First-principles data

* TlIn3ZrTe4 (P-1): PBEsol energy of mixing from Tl4ZrTe4 and In4ZrTe4 in the C2/m structure -0.086 meV/atom